formula	system	theory	remark	result
amorphous Ga-Zn oxide (Ga:Zn = 1:1)	O atom (bonded to 1 Ga and 2 Zn; to 1 Ga and 3 Zn without the defect; 2.98 Å from the defect) at an O vacancy (charge +2; the missing O was bonded to 1 Ga and 2 Zn; nearest metals Ga at 2.3 Å, Zn at 2.4 Å, Zn at 2.9 Å, Ga at 2.9 Å and Ga at 3.1 Å)	LAK on r2SCAN geometries	such values missed their lab check; a learned potential made the glass; the sign means little, as η is near 1	¹⁷O quadrupole coupling C_Q (eQV_zz/h) 3.43 MHz
a-Ga-Zn-O (cation ratio Ga:Zn = 5:1)	O atom (bonded to 2 Ga and 1 Zn; 2.69 Å from the defect) at an O vacancy with one H 2.2 Å away (charge -1; as H on metal; the missing O was bonded to 2 Ga and 1 Zn; the metals nearest to the vacant site are Ga at 1.4 Å, Ga at 1.6 Å, Zn at 2.4 Å, Ga at 2.7 Å and Zn at 3.1 Å)	DFT (r2SCAN)	such values missed their lab check; a learned potential made the glass; metals trap two of the electrons	¹⁷O quadrupole coupling C_Q (eQV_zz/h) 5.48 MHz; electric field gradient asymmetry parameter 0.84
amorphous In-Ga-Zn-O (In:Ga:Zn = 5:1:6)	O atom (bonded to 2 In, 1 Ga and 1 Zn at 1.84 to 2.52 Å), defect-free, melt-quenched sample 7	DFT (r2SCAN)	such values missed their lab check; a learned potential made the glass	¹⁷O quadrupole coupling C_Q (eQV_zz/h) 3.20 MHz; electric field gradient asymmetry parameter 0.69
amorphous In-Ga-Zn-O (In:Ga:Zn = 3:2:1)	O atom (bonded to 3 In and 1 Ga at 1.86 to 2.54 Å), defect-free, melt-quenched sample 8	HSE06 on r2SCAN geometries	such values missed their lab check; a learned potential made the glass	¹⁷O quadrupole coupling C_Q (eQV_zz/h) -3.02 MHz
a-In-Ga-O (cation ratio In:Ga = 1:2)	O atom (bonded to 1 In and 2 Ga; 2.54 Å from the defect) at interstitial H (charge -1; as H on metal; nearest metals Ga at 1.6 Å, Ga at 2.2 Å, Ga at 2.6 Å, In at 2.8 Å and Ga at 3.1 Å)	HSE06 on r2SCAN geometries	such values missed their lab check; a learned potential made the glass; usually not the lowest form at this charge	¹⁷O quadrupole coupling C_Q (eQV_zz/h) 5.73 MHz
a-In-Ga-O (cation ratio In:Ga = 2:1)	O atom (bonded to 2 In and 1 Ga at 1.78 to 2.14 Å), defect-free, melt-quenched sample 8	DFT (r2SCAN)	such values missed their lab check; a learned potential made the glass	¹⁷O quadrupole coupling C_Q (eQV_zz/h) 5.27 MHz; electric field gradient asymmetry parameter 0.32
Ga<sub>2</sub>O<sub>3</sub> in the amorphous phase	O atom (bonded to 3 Ga; 3.46 Å from the defect) at interstitial H (charge +1; as a hydroxyl; nearest metals Ga at 2.3 Å, Ga at 2.4 Å, Ga at 2.4 Å, Ga at 2.5 Å and Ga at 2.9 Å)	HSE06 on r2SCAN geometries	such values missed their lab check; a learned potential made the glass	¹⁷O quadrupole coupling C_Q (eQV_zz/h) 7.07 MHz
amorphous In-Ga-Zn-O (In:Ga:Zn = 4:1:1)	O atom (bonded to 2 In, 1 Ga and 1 Zn at 1.86 to 2.39 Å), defect-free, melt-quenched sample 7	HSE06 on r2SCAN geometries	such values missed their lab check; a learned potential made the glass	¹⁷O quadrupole coupling C_Q (eQV_zz/h) 3.69 MHz
amorphous In-Ga-Zn-O (In:Ga:Zn = 1:2:1)	O atom (bonded to 2 In and 1 Ga; 2.66 Å from the defect) at interstitial H (charge -1; as H on metal; nearest metals Ga at 1.6 Å, Ga at 1.8 Å, Ga at 2.8 Å, In at 3.0 Å and Ga at 3.2 Å)	HSE06 on r2SCAN geometries	such values missed their lab check; a learned potential made the glass; usually not the lowest form at this charge	¹⁷O quadrupole coupling C_Q (eQV_zz/h) 3.92 MHz
amorphous In-Ga-Zn-O (In:Ga:Zn = 3:1:1)	O atom (bonded to 2 In and 1 Ga; 3.05 Å from the defect) at an O vacancy holding one H (charge +1; as H on metal; the missing O was bonded to 4 In; nearest metals In at 2.1 Å, In at 2.2 Å, In at 2.6 Å, In at 2.6 Å and In at 3.7 Å)	DFT (r2SCAN)	such values missed their lab check; a learned potential made the glass	¹⁷O quadrupole coupling C_Q (eQV_zz/h) 4.65 MHz; electric field gradient asymmetry parameter 0.88
amorphous In-Ga-Zn-O (In:Ga:Zn = 1:1:2)	O atom (bonded to 2 Ga and 1 Zn; 3.10 Å from the defect) at an O vacancy (charge +2; the missing O was bonded to 4 Zn; nearest metals Zn at 2.2 Å, Zn at 2.5 Å, Zn at 2.6 Å, Ga at 3.3 Å and Ga at 3.6 Å)	DFT (r2SCAN)	such values missed their lab check; a learned potential made the glass	¹⁷O quadrupole coupling C_Q (eQV_zz/h) 5.41 MHz; electric field gradient asymmetry parameter 0.06
a-In-Ga-O (cation ratio In:Ga = 1:5)	O atom (neighbours Ga at 1.86 Å (which has 4 O), Ga at 1.91 Å (4 O), Ga at 2.03 Å (4 O); 1.69 Å from the defect) at an O vacancy (charge +2; the missing O was bonded to 3 Ga; nearest metals Ga at 2.2 Å, Ga at 2.3 Å, Ga at 2.3 Å, Ga at 3.4 Å and In at 3.4 Å)	HSE06 on r2SCAN geometries	such values missed their lab check; a learned potential made the glass	¹⁷O quadrupole coupling C_Q (eQV_zz/h) 5.93 MHz; electric field gradient asymmetry parameter 0.23
amorphous In-Ga-Zn-O (In:Ga:Zn = 2:3:1)	O atom (bonded to 3 Ga; 3.47 Å from the defect) at interstitial H (charge +1; as a hydroxyl; nearest metals Ga at 2.4 Å, Ga at 2.5 Å, In at 2.7 Å, Ga at 2.9 Å and Ga at 3.0 Å)	DFT (r2SCAN)	such values missed their lab check; a learned potential made the glass	¹⁷O quadrupole coupling C_Q (eQV_zz/h) 3.97 MHz; electric field gradient asymmetry parameter 0.67
a-In-Zn-O (cation ratio In:Zn = 1:3)	O atom (bonded to 2 In and 2 Zn; 3.20 Å from the defect) at interstitial H (charge -1; as H on metal; nearest metals Zn at 1.6 Å, Zn at 1.9 Å, In at 2.2 Å, Zn at 3.0 Å and Zn at 3.1 Å)	HSE06 on r2SCAN geometries	such values missed their lab check; a learned potential made the glass; usually not the lowest form at this charge	¹⁷O quadrupole coupling C_Q (eQV_zz/h) 1.82 MHz
a-In-Zn-O (cation ratio In:Zn = 1:5)	O atom (bonded to 1 In and 3 Zn; 3.62 Å from the defect) at an O vacancy (charge 0; the missing O was bonded to 4 Zn; nearest metals Zn at 1.6 Å, Zn at 1.8 Å, Zn at 1.8 Å, Zn at 2.2 Å and Zn at 2.7 Å)	LAK on r2SCAN geometries	such values missed their lab check; a learned potential made the glass; it may ionize in a larger cell	¹⁷O quadrupole coupling C_Q (eQV_zz/h) 2.35 MHz
amorphous In-Ga-Zn-O (In:Ga:Zn = 3:1:2)	O atom (bonded to 2 In and 1 Zn; 2.14 Å from the defect) at interstitial H (charge -1; as a hydroxyl; nearest metals Zn at 2.6 Å, In at 2.8 Å, Ga at 2.8 Å, In at 2.8 Å and Zn at 2.9 Å)	HSE06 on r2SCAN geometries	such values missed their lab check; a learned potential made the glass; it may ionize in a larger cell; metals trap two of the electrons, and in HSE06 such forms are almost never as stable as charge +1	¹⁷O quadrupole coupling C_Q (eQV_zz/h) 4.65 MHz
a-Ga-Zn-O (cation ratio Ga:Zn = 1:5)	O atom (bonded to 4 Zn at 1.94 to 2.03 Å), defect-free, melt-quenched sample 4	DFT (r2SCAN)	such values missed their lab check; a learned potential made the glass	¹⁷O quadrupole coupling C_Q (eQV_zz/h) -2.57 MHz; electric field gradient asymmetry parameter 0.88
a-In-Zn-O (cation ratio In:Zn = 5:1)	O atom (bonded to 4 In; 3.37 Å from the defect) at an O vacancy holding two H (charge 0; as two H on metals; the missing O was bonded to 2 In and 1 Zn; nearest metals Zn at 2.0 Å, In at 2.2 Å, In at 2.5 Å, Zn at 2.7 Å and In at 3.5 Å)	HSE06 on r2SCAN geometries	such values missed their lab check; a learned potential made the glass; includes a lasting rearrangement of the glass	¹⁷O quadrupole coupling C_Q (eQV_zz/h) -4.69 MHz
amorphous In-Ga-Zn-O (In:Ga:Zn = 2:1:3)	O atom (bonded to 3 In and 1 Zn; 3.17 Å from the defect) at an O vacancy (charge 0; the missing O was bonded to 1 In and 2 Zn; nearest metals Zn at 1.2 Å, In at 1.8 Å, Zn at 2.5 Å, Zn at 3.3 Å and Zn at 3.3 Å)	HSE06 on r2SCAN geometries	such values missed their lab check; a learned potential made the glass	¹⁷O quadrupole coupling C_Q (eQV_zz/h) -3.75 MHz
amorphous In-Ga oxide (In:Ga = 3:1)	O atom (bonded to 2 In and 1 Ga; 3.75 Å from the defect) at interstitial H (charge -1; as a hydroxyl; nearest metals In at 2.4 Å, Ga at 2.6 Å, In at 2.6 Å, In at 2.7 Å and In at 2.8 Å)	HSE06 on r2SCAN geometries	such values missed their lab check; a learned potential made the glass; it may ionize in a larger cell; metals trap two of the electrons, and in HSE06 such forms are almost never as stable as charge +1	¹⁷O quadrupole coupling C_Q (eQV_zz/h) 6.48 MHz
a-In-Zn-O (cation ratio In:Zn = 1:2)	O atom (bonded to 2 In and 2 Zn at 1.97 to 2.22 Å), defect-free, melt-quenched sample 4	HSE06 on r2SCAN geometries	such values missed their lab check; a learned potential made the glass	¹⁷O quadrupole coupling C_Q (eQV_zz/h) -1.26 MHz
amorphous In-Ga-Zn-O (In:Ga:Zn = 1:3:2)	O atom (bonded to 2 In, 1 Ga and 1 Zn; 3.88 Å from the defect) at interstitial H (charge +1; as a hydroxyl; nearest metals Zn at 2.3 Å, Ga at 2.3 Å, Zn at 2.8 Å, Ga at 2.9 Å and Ga at 3.0 Å)	DFT (r2SCAN)	such values missed their lab check; a learned potential made the glass; includes a lasting rearrangement of the glass	¹⁷O quadrupole coupling C_Q (eQV_zz/h) -2.58 MHz; electric field gradient asymmetry parameter 0.73
amorphous In-Ga-Zn oxide (In:Ga:Zn = 1:4:1)	O atom (bonded to 2 Ga and 1 Zn; 2.88 Å from the defect) at an O vacancy with one H 2.5 Å away (charge +1; as H on metal; the missing O was bonded to 3 Ga; the metals nearest to the vacant site are Ga at 1.8 Å, Ga at 2.2 Å, Ga at 2.3 Å, Zn at 2.8 Å and Ga at 3.1 Å)	DFT (r2SCAN)	such values missed their lab check; a learned potential made the glass	¹⁷O quadrupole coupling C_Q (eQV_zz/h) 5.58 MHz; electric field gradient asymmetry parameter 0.18
amorphous In-Ga-Zn oxide (In:Ga:Zn = 2:1:2)	O atom (bonded to 2 In and 2 Zn; to 2 In, 1 Ga and 1 Zn without the defect; 2.41 Å from the defect) at an O vacancy (charge 0; the missing O was bonded to 1 In and 3 Zn; nearest metals Zn at 1.5 Å, In at 1.9 Å, Zn at 2.3 Å, Zn at 2.5 Å and Zn at 3.7 Å)	HSE06 on r2SCAN geometries	such values missed their lab check; a learned potential made the glass	¹⁷O quadrupole coupling C_Q (eQV_zz/h) 4.61 MHz
a-Ga-Zn-O (cation ratio Ga:Zn = 1:2)	O atom (bonded to 1 Ga and 2 Zn; 2.97 Å from the defect) at interstitial H (charge -1; as H on metal; nearest metals Zn at 1.6 Å, Zn at 1.6 Å, Ga at 3.0 Å, Zn at 3.5 Å and Zn at 3.6 Å)	LAK on r2SCAN geometries	such values missed their lab check; a learned potential made the glass; usually not the lowest form at this charge; includes a lasting rearrangement of the glass	¹⁷O quadrupole coupling C_Q (eQV_zz/h) 3.96 MHz
amorphous In-Ga-Zn oxide (In:Ga:Zn = 10:1:1)	O atom (bonded to 3 In and 1 Zn at 1.99 to 2.29 Å), defect-free, quenched sample 6	HSE06 on r2SCAN geometries	such values missed their lab check; a learned potential made the glass	¹⁷O quadrupole coupling C_Q (eQV_zz/h) 2.25 MHz
a-In-Ga-O (cation ratio In:Ga = 1:1)	O atom (bonded to 2 In and 2 Ga at 1.89 to 2.27 Å), defect-free, melt-quenched sample 5	DFT (r2SCAN)	such values missed their lab check; a learned potential made the glass	¹⁷O quadrupole coupling C_Q (eQV_zz/h) -3.17 MHz; electric field gradient asymmetry parameter 0.43
a-Ga-Zn-O (cation ratio Ga:Zn = 2:1)	O atom (bonded to 1 Ga and 3 Zn at 1.81 to 2.46 Å), defect-free, melt-quenched sample 7	HSE06 on r2SCAN geometries	such values missed their lab check; a learned potential made the glass	¹⁷O quadrupole coupling C_Q (eQV_zz/h) 3.89 MHz
amorphous In-Ga-Zn oxide (In:Ga:Zn = 2:1:1)	O atom (bonded to 3 In and 1 Ga; 3.62 Å from the defect) at an O vacancy with one H 2.1 Å away (charge -1; as H on metal; the missing O was bonded to 2 In and 1 Ga; the metals nearest to the vacant site are Ga at 1.5 Å, In at 1.7 Å, In at 2.3 Å, Ga at 3.8 Å and In at 3.9 Å)	DFT (r2SCAN)	such values missed their lab check; a learned potential made the glass; metals trap two of the electrons, and in HSE06 such forms are almost never as stable as charge +1	¹⁷O quadrupole coupling C_Q (eQV_zz/h) 2.92 MHz; electric field gradient asymmetry parameter 0.76
In<sub>2</sub>O<sub>3</sub> in the amorphous phase	O atom (bonded to 3 In; 3.14 Å from the defect) at interstitial H (charge +1; as a hydroxyl; nearest metals In at 2.6 Å, In at 2.7 Å, In at 2.8 Å, In at 2.9 Å and In at 2.9 Å)	DFT (r2SCAN)	such values missed their lab check; a learned potential made the glass	¹⁷O quadrupole coupling C_Q (eQV_zz/h) 3.83 MHz; electric field gradient asymmetry parameter 0.14
amorphous In-Ga-Zn-O (In:Ga:Zn = 1:1:4)	O atom (bonded to 2 Ga and 2 Zn; 3.65 Å from the defect) at an O vacancy with one H 3.0 Å away (charge -1; as H on metal; the missing O was bonded to 1 In and 2 Zn; the metals nearest to the vacant site are In at 1.5 Å, Zn at 1.7 Å, Zn at 2.6 Å, Ga at 3.1 Å and Zn at 3.1 Å)	LAK on r2SCAN geometries	such values missed their lab check; a learned potential made the glass; metals trap two of the electrons, and in HSE06 such forms are almost never as stable as charge +1	¹⁷O quadrupole coupling C_Q (eQV_zz/h) -3.30 MHz